Q: What does r2SCAN + transition-state theory with a kT/h prefactor give for oxygen vacancy (V_O) close to the interface between amorphous HfO2 and amorphous InGa3Zn2O8 (0.1 Å into the amorphous HfO2 from interface 2, total charge +2, reaction: H in the O vacancy + H on a nearby anion → the vacancy + H2) (remark: one path at one site in one model; not checked against measurements)?
A: The decadic logarithm of the ZPVE-corrected rate constant of the reverse reaction in s⁻¹ at 125 °C is 10.8 and the decadic logarithm of the ZPVE-corrected rate constant of the reverse reaction in s⁻¹ at 400 °C is 11.9.

Q: What does r2SCAN + transition-state theory with a kT/h prefactor give for an N dangling bond bonded to three Ga in the Al2O3/GaN(0001) interfacial region (1.1 Å into the GaN from interface 2, the N face, (000-1), of GaN against Al2O3, total charge +1, reaction: among the atoms of N-H + H on an anion, a step that breaks N-H and O-H and forms N-H, Al-O and O-H) (remark: one path at one site in one model; a more direct path may be much lower; not checked against measurements)?
A: The decadic logarithm of the ZPVE-corrected rate constant of the reverse reaction in s⁻¹ at 125 °C is -7.3 and the decadic logarithm of the ZPVE-corrected rate constant of the reverse reaction in s⁻¹ at 400 °C is 1.2.

Q: What does HISS + transition-state theory with a kT/h prefactor give for an interfacial Ge dangling bond (Si₂Ge back-bonds) at SiO2 on unstrained Si0.5Ge0.5(001) (0.9 Å into the Si0.5Ge0.5 from interface 1, total charge 0, reaction: Ge• + H2O → Ge-OH + H) (remark: one path at one site in one model; the released atom ends up bonded, not free; the products have a lower arrangement; not checked against measurements)?
A: The decadic logarithm of the ZPVE-corrected rate constant of the reverse reaction in s⁻¹ at 125 °C is 7.3 and the decadic logarithm of the ZPVE-corrected rate constant of the reverse reaction in s⁻¹ at 400 °C is 9.9.

Q: What does r2SCAN+rVV10 + transition-state theory with a kT/h prefactor give for O vacancy near the amorphous SiO2/amorphous InGaZnO4 interface (model 2) (1.8 Å into the amorphous SiO2 from interface 1, total charge 0, reaction: Si-Si + a free H atom → Si• + H-Si, or a bridge of H) (remark: one path at one site in one model; may include a change elsewhere in the stack; not checked against measurements)?
A: The decadic logarithm of the ZPVE-corrected rate constant of the reverse reaction in s⁻¹ at 125 °C is -17.9 and the decadic logarithm of the ZPVE-corrected rate constant of the reverse reaction in s⁻¹ at 400 °C is -5.1.

Q: What does HSE06 + transition-state theory with a kT/h prefactor give for oxygen vacancy (V_O) close to the interface between amorphous HfO2 and amorphous In3GaZn2O8 (2.8 Å into the amorphous In3GaZn2O8 from interface 2, total charge +1, reaction: H in the O vacancy → the vacancy + H on a nearby anion) (remark: one path at one site in one model; the products have a lower arrangement; not checked against measurements)?
A: The decadic logarithm of the ZPVE-corrected rate constant of the reverse reaction in s⁻¹ at 125 °C is 3.3 and the decadic logarithm of the ZPVE-corrected rate constant of the reverse reaction in s⁻¹ at 400 °C is 7.5.

Task: estimate the HISS + transition-state theory with a kT/h prefactor result for oxygen vacancy (V_O) close to the interface between amorphous HfO2 and amorphous Al2O3 (0.9 Å into the amorphous Al2O3 from interface 1, total charge 0, reaction: the O vacancy + H2 → 2 H on its cations) (remark: one path at one site in one model; the products have a lower arrangement; not checked against measurements).
Answer: decadic logarithm of the ZPVE-corrected rate constant of the reverse reaction in s⁻¹ at 125 °C -5.4 and decadic logarithm of the ZPVE-corrected rate constant of the reverse reaction in s⁻¹ at 400 °C 2.3

Q: What does r2SCAN + transition-state theory with a kT/h prefactor give for a regular Ge-O bond near the interface of GeO2 on Ge(001) (1.4 Å into the amorphous GeO2 from interface 1, total charge 0, reaction: Ge-O + HF → Ge-F + H-O) (remark: one path at one site in one model; may include a change elsewhere in the stack; the bonds that change differ from those named; more than one step, with one saddle converged; not checked against measurements)?
A: The decadic logarithm of the ZPVE-corrected rate constant of the reverse reaction in s⁻¹ at 125 °C is 6.0 and the decadic logarithm of the ZPVE-corrected rate constant of the reverse reaction in s⁻¹ at 400 °C is 9.1.

Task: estimate the HSE06 + transition-state theory with a kT/h prefactor result for oxygen vacancy (V_O) close to the interface between amorphous HfO2 and amorphous SiO2 (1.2 Å into the amorphous HfO2 from interface 1, total charge +2, reaction: H in the O vacancy + H on a nearby anion → the vacancy + H2) (remark: one path at one site in one model; an end point may not be fully relaxed; may include a change elsewhere in the stack; not checked against measurements).
Answer: decadic logarithm of the ZPVE-corrected rate constant of the reverse reaction in s⁻¹ at 125 °C 2.2 and decadic logarithm of the ZPVE-corrected rate constant of the reverse reaction in s⁻¹ at 400 °C 6.8

Task: estimate the r2SCAN+rVV10 + transition-state theory with a kT/h prefactor result for a Si dangling bond (backed by three Si, a centre of the Pb family) near the interface of interface between SiO2 and Si(001) in model 2 (1.2 Å into the Si from interface 2, total charge 0, reaction: Si-H + HF → Si-F + H2) (remark: one path at one site in one model; the products have a lower arrangement; not checked against measurements).
Answer: decadic logarithm of the ZPVE-corrected rate constant of the reverse reaction in s⁻¹ at 125 °C -10.5 and decadic logarithm of the ZPVE-corrected rate constant of the reverse reaction in s⁻¹ at 400 °C -0.7

Task: estimate the HSE06 + transition-state theory with a kT/h prefactor result for oxygen atom at a regular site near the amorphous Al2O3/amorphous InGaZn4O7 interface (5.1 Å into the amorphous Al2O3 from interface 2, total charge +1, reaction: O-H → H on another O, sought towards the channel's middle) (remark: one path at one site in one model; the products have a lower arrangement; not checked against measurements).
Answer: decadic logarithm of the ZPVE-corrected rate constant of the reverse reaction in s⁻¹ at 125 °C 6.5 and decadic logarithm of the ZPVE-corrected rate constant of the reverse reaction in s⁻¹ at 400 °C 9.4

Q: What does HSE06 + transition-state theory with a kT/h prefactor give for a near-interface Si dangling bond with three N back-bonds at Si3N4 on both polar faces of Al0.25Ga0.75N (5.1 Å into the amorphous Si3N4 from interface 2, the N face, (000-1), of Al0.25Ga0.75N against Si3N4, total charge 0, reaction: Si• + HF → Si-F + H) (remark: one path at one site in one model; a higher saddle may be missing; more than one step, with one saddle converged; not checked against measurements)?
A: The decadic logarithm of the ZPVE-corrected rate constant of the reverse reaction in s⁻¹ at 125 °C is 4.9 and the decadic logarithm of the ZPVE-corrected rate constant of the reverse reaction in s⁻¹ at 400 °C is 8.4.

Q: What does r2SCAN + transition-state theory with a kT/h prefactor give for an As dangling bond (backed by one Al, one Ga and one In) near the interface of Al2O3 on As-terminated In0.5Ga0.5As(001) (1.0 Å into the In0.5Ga0.5As from interface 2, the lower As-terminated (001) face of In0.5Ga0.5As against Al2O3, total charge +1, reaction: As-H → bare As + H in a nearby bond) (remark: one path at one site in one model; the bonds that change differ from those named; an end point may not be fully relaxed; more than one step, with one saddle converged; the products have a lower arrangement; not checked against measurements)?
A: The decadic logarithm of the ZPVE-corrected rate constant of the reverse reaction in s⁻¹ at 125 °C is 6.2 and the decadic logarithm of the ZPVE-corrected rate constant of the reverse reaction in s⁻¹ at 400 °C is 9.2.

Task: estimate the r2SCAN + transition-state theory with a kT/h prefactor result for oxygen atom at a regular site near the amorphous HfO2/amorphous InGaZn4O7 interface (5.4 Å into the amorphous HfO2 from interface 1, total charge +1, reaction: O-H → H on another O, sought towards the channel's middle) (remark: one path at one site in one model; not checked against measurements).
Answer: decadic logarithm of the ZPVE-corrected rate constant of the reverse reaction in s⁻¹ at 125 °C 5.2 and decadic logarithm of the ZPVE-corrected rate constant of the reverse reaction in s⁻¹ at 400 °C 8.6

Task: estimate the r2SCAN + transition-state theory with a kT/h prefactor result for a Si dangling bond back-bonded to three O atoms near the interface of SiO2 on Si0.75Ge0.25(110) strained to Si (4.3 Å into the amorphous SiO2 from interface 2, total charge 0, reaction: Si• + NH3 → Si-NH2 + H) (remark: one path at one site in one model; the bonds that change differ from those named; an end point may not be fully relaxed; the products have a lower arrangement; not checked against measurements).
Answer: decadic logarithm of the ZPVE-corrected rate constant of the reverse reaction in s⁻¹ at 125 °C 9.3 and decadic logarithm of the ZPVE-corrected rate constant of the reverse reaction in s⁻¹ at 400 °C 11.0

Task: estimate the HSE06 + transition-state theory with a kT/h prefactor result for a near-interface N dangling bond back-bonded to two Ga and one Al for SiO2 on polar Al0.25Ga0.75N faces (0.8 Å into the Al0.25Ga0.75N from interface 2, the N face, (000-1), of Al0.25Ga0.75N against SiO2, total charge 0, reaction: N• + H2 → N-H + H) (remark: one path at one site in one model; not checked against measurements).
Answer: decadic logarithm of the ZPVE-corrected rate constant of the reverse reaction in s⁻¹ at 125 °C 3.7 and decadic logarithm of the ZPVE-corrected rate constant of the reverse reaction in s⁻¹ at 400 °C 7.7

Q: What does r2SCAN + transition-state theory with a kT/h prefactor give for oxygen atom at a regular site near the amorphous HfO2/amorphous In2O3 interface (1.0 Å into the amorphous HfO2 from interface 1, total charge +1, reaction: O-H → H on another O, sought towards the channel's middle) (remark: one path at one site in one model; not checked against measurements)?
A: The decadic logarithm of the ZPVE-corrected rate constant of the reverse reaction in s⁻¹ at 125 °C is 7.5 and the decadic logarithm of the ZPVE-corrected rate constant of the reverse reaction in s⁻¹ at 400 °C is 9.9.

Q: What does r2SCAN + transition-state theory with a kT/h prefactor give for an O vacancy near the interface of amorphous Al2O3 on amorphous In3GaZn2O8 (0.6 Å into the amorphous In3GaZn2O8 from interface 2, total charge 0, reaction: the O vacancy + H2 → 2 H on its cations) (remark: one path at one site in one model; more than one step, with one saddle converged; the products have a lower arrangement; a lower spin state wasn't relaxed; not checked against measurements)?
A: The decadic logarithm of the ZPVE-corrected rate constant of the reverse reaction in s⁻¹ at 125 °C is 2.2 and the decadic logarithm of the ZPVE-corrected rate constant of the reverse reaction in s⁻¹ at 400 °C is 6.8.

Task: estimate the HISS + transition-state theory with a kT/h prefactor result for an O vacancy near the interface of amorphous HfO2 on monolayer WS2 (3.2 Å into the amorphous HfO2 from interface 1, total charge +1, reaction: H in the O vacancy → the vacancy + H on a nearby anion) (remark: one path at one site in one model; the products have a lower arrangement; not checked against measurements).
Answer: decadic logarithm of the ZPVE-corrected rate constant of the reverse reaction in s⁻¹ at 125 °C 7.6 and decadic logarithm of the ZPVE-corrected rate constant of the reverse reaction in s⁻¹ at 400 °C 10.0

Q: What does HSE06 + transition-state theory with a kT/h prefactor give for a threefold-coordinated Si with two C and one N neighbours and an unpaired dangling bond, near the nitrided SiO2/4H-SiC(11-20) interface (0.6 Å into the 4H-SiC from interface 2, total charge 0, reaction: Si• + H2O → Si-OH + H) (remark: one path at one site in one model; the bonds that change differ from those named; an end point may not be fully relaxed; not checked against measurements)?
A: The decadic logarithm of the ZPVE-corrected rate constant of the reverse reaction in s⁻¹ at 125 °C is 3.2 and the decadic logarithm of the ZPVE-corrected rate constant of the reverse reaction in s⁻¹ at 400 °C is 7.4.

Task: estimate the HSE06 + transition-state theory with a kT/h prefactor result for oxygen vacancy (V_O) close to the interface between amorphous Al2O3 and amorphous InGa3Zn2O8 (2.3 Å into the amorphous InGa3Zn2O8 from interface 2, total charge +1, reaction: H in the O vacancy → the vacancy + H on a nearby anion) (remark: one path at one site in one model; the products have a lower arrangement; not checked against measurements).
Answer: decadic logarithm of the ZPVE-corrected rate constant of the reverse reaction in s⁻¹ at 125 °C 5.4 and decadic logarithm of the ZPVE-corrected rate constant of the reverse reaction in s⁻¹ at 400 °C 8.7

Task: estimate the r2SCAN + transition-state theory with a kT/h prefactor result for Si dangling bond (two Si and one O back bonds) near the interface of HfO2 on Si(001) with a SiO2 interlayer (0.5 Å into the Si from interface 4, the lower (001) face of Si against SiO2, total charge 0, reaction: among the atoms of Si-H + HF, a step that breaks Si-H, O-H and Hf-F and forms Si-F, Hf-H and H-H) (remark: one path at one site in one model; a more direct path may be much lower; not checked against measurements).
Answer: decadic logarithm of the ZPVE-corrected rate constant of the reverse reaction in s⁻¹ at 125 °C -20.1 and decadic logarithm of the ZPVE-corrected rate constant of the reverse reaction in s⁻¹ at 400 °C -6.4

Task: estimate the HISS + transition-state theory with a kT/h prefactor result for a two-Si-backed N dangling-bond trap near Si3N4 on polar-face GaN (2.4 Å into the amorphous Si3N4 from interface 2, the N face, (000-1), of GaN against Si3N4, total charge +1, reaction: N-H + H on an anion → bare N + H2) (remark: one path at one site in one model; the atom ends bonded to another, not bare; not checked against measurements).
Answer: decadic logarithm of the ZPVE-corrected rate constant of the reverse reaction in s⁻¹ at 125 °C -1.7 and decadic logarithm of the ZPVE-corrected rate constant of the reverse reaction in s⁻¹ at 400 °C 4.5

Q: What does HISS + transition-state theory with a kT/h prefactor give for nitrogen vacancy (V_N) in the vicinity of the Al2O3/Al0.25Ga0.75N(0001) interface (4.0 Å into the Al0.25Ga0.75N from interface 1, the Ga face, (0001), of Al0.25Ga0.75N against Al2O3, total charge +2, reaction: H in the N vacancy → the vacancy + H on a nearby anion) (remark: one path at one site in one model; the products have a lower arrangement; not checked against measurements)?
A: The decadic logarithm of the ZPVE-corrected rate constant of the reverse reaction in s⁻¹ at 125 °C is 3.3 and the decadic logarithm of the ZPVE-corrected rate constant of the reverse reaction in s⁻¹ at 400 °C is 7.5.

Task: estimate the r2SCAN + transition-state theory with a kT/h prefactor result for a regular O atom near the interface of amorphous Al2O3 on β-Ga2O3(-201) (5.0 Å into the amorphous Al2O3 from interface 1, total charge +1, reaction: O-H → H on another O, sought towards the channel's middle) (remark: one path at one site in one model; the products have a lower arrangement; not checked against measurements).
Answer: decadic logarithm of the ZPVE-corrected rate constant of the reverse reaction in s⁻¹ at 125 °C 7.2 and decadic logarithm of the ZPVE-corrected rate constant of the reverse reaction in s⁻¹ at 400 °C 9.8

Q: What does r2SCAN+rVV10 + transition-state theory with a kT/h prefactor give for regular Si-O bonding site near the all-amorphous interface of La2O3 on SiO2 (2.7 Å into the amorphous SiO2 from interface 1, total charge 0, reaction: Si-O + a free H atom → Si• + H-O) (remark: one path at one site in one model; an end point may not be fully relaxed; may include a change elsewhere in the stack; more than one step, with one saddle converged; not checked against measurements)?
A: The decadic logarithm of the ZPVE-corrected rate constant of the reverse reaction in s⁻¹ at 125 °C is 9.7 and the decadic logarithm of the ZPVE-corrected rate constant of the reverse reaction in s⁻¹ at 400 °C is 11.3.

Q: What does HSE06 + transition-state theory with a kT/h prefactor give for a threefold-coordinated Ga with a dangling bond, bonded to two As and one O, near the interface of Al2O3 on the Ga-terminated GaAs(001) surface (0.5 Å into the GaAs from interface 2, the lower cation-terminated (001) face of GaAs against Al2O3, total charge 0, reaction: Ga• + NH3 → Ga-NH2 + H) (remark: one path at one site in one model; the released atom ends up bonded, not free; not checked against measurements)?
A: The decadic logarithm of the ZPVE-corrected rate constant of the reverse reaction in s⁻¹ at 125 °C is 8.0 and the decadic logarithm of the ZPVE-corrected rate constant of the reverse reaction in s⁻¹ at 400 °C is 10.2.

Task: estimate the HSE06 + transition-state theory with a kT/h prefactor result for Si• with Ge, O and Si back bonds near the interface of HfO2/SiO2 on Si0.75Ge0.25(001) coherently strained to Si (0.6 Å into the Si0.75Ge0.25 from interface 1, the upper (001) face of Si0.75Ge0.25 against SiO2, total charge 0, reaction: Si• + HF → Si-F + H) (remark: one path at one site in one model; the released atom ends up bonded, not free; an end point may not be fully relaxed; not checked against measurements).
Answer: decadic logarithm of the ZPVE-corrected rate constant of the reverse reaction in s⁻¹ at 125 °C -9.7 and decadic logarithm of the ZPVE-corrected rate constant of the reverse reaction in s⁻¹ at 400 °C -0.3

Task: estimate the r2SCAN+rVV10 + transition-state theory with a kT/h prefactor result for an N DB with two Si back bonds near the Si4O5N2/(001) Si interface (3.7 Å into the amorphous Si4O5N2 from interface 2, total charge 0, reaction: N• + H2 → N-H + H) (remark: one path at one site in one model; not checked against measurements).
Answer: decadic logarithm of the ZPVE-corrected rate constant of the reverse reaction in s⁻¹ at 125 °C 5.1 and decadic logarithm of the ZPVE-corrected rate constant of the reverse reaction in s⁻¹ at 400 °C 8.5

Task: estimate the HSE06 + transition-state theory with a kT/h prefactor result for oxygen vacancy (V_O) close to the interface between amorphous HfO2 and amorphous InGaZnO4 (2.4 Å into the amorphous InGaZnO4 from interface 1, total charge +1, reaction: H in the O vacancy → the vacancy + H on a nearby anion) (remark: one path at one site in one model; the products have a lower arrangement; not checked against measurements).
Answer: decadic logarithm of the ZPVE-corrected rate constant of the reverse reaction in s⁻¹ at 125 °C 8.2 and decadic logarithm of the ZPVE-corrected rate constant of the reverse reaction in s⁻¹ at 400 °C 10.4

Task: estimate the HISS + transition-state theory with a kT/h prefactor result for an N DB with two Si back bonds near the Si3N4/(001) Si interface (0.0 Å into the Si from interface 2, total charge +1, reaction: among the atoms of N-H + H in a bond of the channel, a step that breaks Si-H and Si-H and forms Si-Si and N-H) (remark: one path at one site in one model; a more direct path may be much lower; the same calculation in HSE06 missed its lab check).
Answer: decadic logarithm of the ZPVE-corrected rate constant of the reverse reaction in s⁻¹ at 125 °C -16.8 and decadic logarithm of the ZPVE-corrected rate constant of the reverse reaction in s⁻¹ at 400 °C -4.4